DFT results

formula, symmetry, case, theory, remark, surface energy [J/m²]
HfNb5C4, #12, "(100)-oriented surface, 13.2 Å film", r²SCAN, -, 2.26
Ca2AsI, #166, "(11-20)-oriented surface, 10.8 Å film", GGA-PBEsol, -, 0.74
Ti2Nb2CN3, #123, "(110)-oriented surface, 10.8 Å film", HSE, doubtful: it includes the strain energy of another functional's geometry, 1.35
BaAgZn2, #160, "(11-20)-oriented surface, 6.7 Å film", GGA-PBEsol, -, 0.69
K2AgVCl6, #164, "(10-10)-oriented surface, 5.9 Å film", r²SCAN, doubtful: the reference from which the result counts may be unsound, 0.07
TaCo2Ni, #119, "(100)-oriented surface, 3.6 Å film", HSE, doubtful: it includes the strain energy of another functional's geometry, 2.69
SrIrPdGa2, #129, "(100)-oriented surface, 8.7 Å film", r²SCAN, -, 1.06
Hf2GaN, #160, "(11-20)-oriented surface, 6.3 Å film", r2SCAN+D3(BJ)-ATM, doubtful: it includes the strain energy of another functional's geometry, 2.14